First-principles data

CoNiSi₄ (C2/m, monoclinic), -4.5% biaxial strain in the (010) plane; PBE; longest Si–neighbour distance in the first coordination sphere 2.689 angstrom; strain perpendicular to the (010) plane 3.523 %